First-principles data

compound	space group	case	functional	static dielectric constant
orthorhombic Na2LiTlI4	Cmmm	(010) biaxial strain, ε = -1%	LDA	11.5
tetragonal CaPb4S5	I4/m	-	r2SCAN	88.3